## LiV2O4 in Fd-3m, -1.5% biaxial strain in the (001) plane
GGA-PBEsol results
DOS near E_F (about ±0.4 eV): 0.608 states/eV per atom
spin polarization near the Fermi level: 66.18 %
largest atomic spin magnetic moment: 0.974 μB
strain energy per atom: 3.252 meV/atom
average in-plane normal stress (+ tensile, − compressive): -3.521 GPa

## Ni3RuSi8 in Cmmm
r²SCAN results
DOS near E_F (about ±0.4 eV): 0.206 states/eV per atom

## Nb2WHfO8 in C2/m
PBE+U results
DOS near E_F (about ±0.4 eV): 0.529 states/eV per atom

## Ti2NbMoS8 in C2/m
GGA-PBEsol results
DOS near E_F (about ±0.4 eV): 0.478 states/eV per atom

## C7NbTa6 in R-3m, +1% biaxial strain parallel to (0001)
GGA-PBEsol results
DOS near E_F (about ±0.4 eV): 0.318 states/eV per atom
strain energy per atom: 4.319 meV/atom
average in-plane normal stress (+ tensile, − compressive): 6.278 GPa

## B3Co4 in C2/c, +1.5% strain applied along the [010] axis
GGA-PBEsol results
DOS near E_F (about ±0.4 eV): 0.925 states/eV per atom
spin polarization near the Fermi level: -17.93 %
largest atomic spin magnetic moment: 0.233 μB
strain energy per atom: 1.487 meV/atom
stress along the uniaxial loading direction (positive for tension): 4.082 GPa

## S8Ti5 in C2/m
revPBE results
DOS near E_F (about ±0.4 eV): 0.582 states/eV per atom

## vanadium dioxide(R), non-spin-polarized
r²SCAN results
DOS near E_F (about ±0.4 eV): 0.740 states/eV per atom

## C5Mo3Ti3 in Cm
GGA-PBE results
DOS near E_F (about ±0.4 eV): 0.397 states/eV per atom

## Al2Co3Ta in Cm
GGA-PBEsol results
DOS near E_F (about ±0.4 eV): 0.986 states/eV per atom
spin polarization near the Fermi level: -7.35 %
largest atomic spin magnetic moment: 0.359 μB

## Pt2RuSi8Ti in P2/m, at p = 4 GPa
vdW-DF-cx results
DOS near E_F (about ±0.4 eV): 0.382 states/eV per atom

## In9La11Ni4 in Cmmm, strained +2.25% in shear between [001] and [010]
GGA-PBEsol results
DOS near E_F (about ±0.4 eV): 0.738 states/eV per atom
strain energy per atom: 1.592 meV/atom
σ_shear: 0.865 GPa

## Co2Ge6Mn3Ni in Cmmm
LDA results
DOS near E_F (about ±0.4 eV): 0.735 states/eV per atom
spin polarization near the Fermi level: 22.24 %
largest atomic spin magnetic moment: 1.446 μB

## CuFe8Ni3 in P-3m1
GGA-PBE results
DOS near E_F (about ±0.4 eV): 1.100 states/eV per atom
spin polarization near the Fermi level: -31.36 %
largest atomic spin magnetic moment: 2.497 μB

## NbS3SeW in Pm
PBE+D3(BJ) results
remark: doubtful
DOS near E_F (about ±0.4 eV): 0.441 states/eV per atom

## BSi3Y5 in P6_3/mcm
r²SCAN results
remark: doubtful: the average over energy may be far from the value at the Fermi level itself, and can even change the other way
DOS near E_F (about ±0.4 eV): 0.633 states/eV per atom